Computed values

When rhombohedral Si<sub>5</sub>CGe<sub>4</sub> (R3m, rhombohedral) (uniaxial strain ∥ [0001]: +1%) is calculated with MACE-MPA-0 (machine-learned potential), the mean atomic volume is 20 Å³/atom.